acid hydrolysis of the Si–O bond in the SiO2 cluster model Si(OSiH3)(OH)2-OH by aqueous H3O⁺, plus 3 explicit H2O, etchant conc. 1 M, proceeding associatively by PBE0-D3(BJ)/SMD//B3LYP-D4 (remark: this method missed its lab check; the change with temperature is unreliable; probably too high, as the hydronium must stay beside the bond) => log10 of the Eyring rate per bond in s⁻¹ (80 °C, 1 mol/L of etchant) 0.9, log10 of the Eyring rate per bond in s⁻¹ (160 °C, 1 mol/L of etchant) 1.2
Si-N bond breaking in silicon nitride (modeled by the cluster Si(NH2)(OH)2-NHSiH3) by an aqueous etchant of HF plus H3PO4, associative reaction path, 1 M etchant as a preformed complex, 3 added explicit waters by ωB97M-V/C-PCM//B3LYP-D4 (remark: this method missed its lab check; the change with temperature is unreliable; probably overstates the barrier, as another protonated group would leave first; ωB97M-V's Si-N barriers are far below those from measured etch rates) => log10 of the Eyring rate per bond in s⁻¹ (80 °C, 1 mol/L of preassociated etchant) 3.2, log10 of the Eyring rate per bond in s⁻¹ (160 °C, 1 mol/L of preassociated etchant) 5.1
rupture of the Si-N bond of Si(NHSiH3)3-NH2 (cluster model of silicon nitride) in aqueous solution by the anion HO2⁻ with its O-O bond kept, plus 3 explicit H2O, etchant conc. 1 M, proceeding associatively by LC-ωPBE-D3(BJ)/SMD//B3LYP-D4 (remark: this method missed its lab check; the change with temperature is unreliable; ωB97M-V's Si-N barriers are far below those from measured etch rates) => log10 of the Eyring rate per bond in s⁻¹ (80 °C, 1 mol/L of etchant) 4.4
aqueous cleavage of the B-O bond of [BF3-OSiH3]⁻ (a cluster model of borosilicate glass) by acid hydrolysis with H3O⁺, 3 additional explicit water molecules, 1 M etchant, direct pathway without adduct formation by DLPNO-CCSD(T)/CBS//B3LYP-D4 plus ωB97M-V/SMD solvation (remark: this method missed its lab check; the change with temperature is unreliable) => log10 of the Eyring rate per bond in s⁻¹ (80 °C, 1 mol/L of etchant) -2.4, log10 of the Eyring rate per bond in s⁻¹ (160 °C, 1 mol/L of etchant) -0.9
the aqueous cleavage of the Sn-O bond of Sn(CH3)(OH)2-OSn(OH)2CH3 (a cluster model of a tin-oxo resist) by Cl⁻, 3 further explicit waters, etchant at 1 mol/L, a path on which the metal first binds the new group by r2SCAN-D4/SMD//B3LYP-D4 (remark: this method missed its lab check; the change with temperature is unreliable; the metal has fewer neighbors than in many solids, so may react far more easily than its film; the metal may hold too few waters; ωB97M-V's barriers on metals are below measured ones; forms with a further bridge, which can be much lower, were left out) => log10 of the Eyring rate per bond in s⁻¹ (80 °C, 1 mol/L of etchant) 8.8
breaking of the Si-N bond by F⁻(aq) in silicon nitride modeled as the cluster SiF3-N(SiH3)2, plus 2 explicit H2O, etchant conc. 1 M, proceeding associatively by LC-ωPBE-D3(BJ)/SMD//B3LYP-D4 (remark: this method missed its lab check; the change with temperature is unreliable; ωB97M-V's Si-N barriers are far below those from measured etch rates) => log10 of the Eyring rate per bond in s⁻¹ (80 °C, 1 mol/L of etchant) 5.0
the aqueous cleavage of the Si-Si bond of SiH(SiH3)F-SiH3 (a cluster model of silicon) by OH⁻, 3 further explicit waters, etchant at 1 mol/L, associative path by PBE0-D3(BJ)/SMD//B3LYP-D4 (remark: this method missed its lab check; the change with temperature is unreliable) => log10 of the Eyring rate per bond in s⁻¹ (80 °C, 1 mol/L of etchant) 6.6
Si-O bond-breaking step in wet etching of low-k SiCOH (modeled by the Si(CH3)(OH)2-OSiH3 cluster) by HF in water, plus 2 explicit H2O, etchant conc. 1 M, proceeding associatively by ωB97M-V/C-PCM//B3LYP-D4 (remark: this method missed its lab check; the change with temperature is unreliable) => log10 of the Eyring rate per bond in s⁻¹ (80 °C, 1 mol/L of etchant) -0.8